Computed values

* BaNCOCl (space group P2₁/m): DFT-PBE m_e* 0.80 m₀
* ordered Fe₂In₀.₅Al₀.₅B₂ (space group Cmmm): DFT-r2SCAN (remark: not the ground state) a 2.938 angstrom, lattice parameter b 11.39 angstrom, lattice constant c 5.819 angstrom, calculated density 6.965 g/cm3, average distance from each atom to its closest neighbor 2.021 angstrom
* YMn₂O₄ (space group C2/c), +2% (001) biaxial strain, out-of-plane dimension fixed: SevenNet-0 (machine-learned potential) (remark: not the ground state) energy relative to the unstrained structure 8.967 meV/atom, mean in-plane stress (negative in compression) 5.169 GPa
* PbZnSe₂ (space group P6̄m2), at a pressure of 0.5 GPa: rev-vdW-DF2 change in cell volume -2.410 %
* TiNiGa (space group P6̄2m): optB86b-vdW (remark: doubtful: it includes the strain energy of another functional's geometry) formation enthalpy -0.57 eV/atom
* SrPbSnTiO₆ (space group I4̄), -0.75% (100) biaxial strain: DFT-PBE hole effective mass m_h* harmonically averaged over directions 1.274 m₀
* Ta₂Mo₂CN₃ (space group P4/mmm), at a pressure of 8 GPa: DFT-PBE (remark: doubtful) density of states within about 0.2 eV of the Fermi energy 0.603 states/eV per atom
* ZrTiN2 (space group P-6m2), -1.5% biaxial strain in the (0001) plane: DFT-PBEsol average volume per atom 10.3 A^3/atom
* Ba₂BiTaO₆ (space group P4/mmm): LAK density of states within about 0.2 eV of the Fermi energy 0.082 states/eV per atom
* ScVO₂F₂ (space group C2/c): PBE+U average volume per atom 13.7 A^3/atom
* ordered Ga₀.₅Al₀.₅P (space group P4̄m2), +1% (001) biaxial strain: TASK (remark: doubtful) m_e* 0.30 m₀
* MnFe₅ (space group P3̄m1), +1.5% (0001) biaxial strain, out-of-plane dimension fixed: DFT-r2SCAN magnetization M 2.68 μ_B/atom